Simulation summary

Crystal  System  Method  Remark  Result
bare rutile TiO2(110)  ordered monolayer of the carboxylic acid C11H5F17O2 (R-COOH → RCOO* + H*, R = 1H,1H,2H,2H-perfluorodecyl, H* on a surface anion), packing density 2.09 molecules/nm², 2 per supercell  BEEF-vdW on rev-vdW-DF2 geometries  this kind of calculation missed its lab check; sensitive to the slab's thickness; such changes were mostly too negative  change in work function after coating, taken as the vacuum-level step with band bending neglected -0.54 eV
Cu(110) (clean surface)  ordered monolayer of the phosphonic acid C12H27O3P (R-PO(OH)2 → RPO3H* + ½ H2, R = dodecyl), packing density 3.19 molecules/nm², 2 per supercell  r2SCAN+rVV10 on rev-vdW-DF2 geometries  this kind of calculation missed its lab check; such changes were mostly too negative; a thicker slab binds a little more weakly  Φ_coated − Φ_uncoated -1.12 eV
bare (10-10)-oriented GaN surface  ordered monolayer of the phosphonic acid C6H7O3P (R-PO(OH)2 → RPO3H* + H*, R = phenyl, H* on a surface anion), packing density 2.43 molecules/nm², 2 per supercell  optB88-vdW on rev-vdW-DF2 geometries  this kind of calculation missed its lab check; such changes were mostly too negative; protons moved, so the layer isn't quite the equation's product  change in work function after coating, taken as the vacuum-level step with band bending neglected 0.47 eV
Ir(111) (clean surface)  ordered monolayer of the sulfonic acid C4H10O3S (R-SO3H → RSO3* + ½ H2, R = butyl), packing density 4.49 molecules/nm², 2 per supercell  optB88-vdW on rev-vdW-DF2 geometries  this kind of calculation missed its lab check; such changes were mostly too negative; noisy by about 0.05 eV  Φ_coated − Φ_uncoated -1.64 eV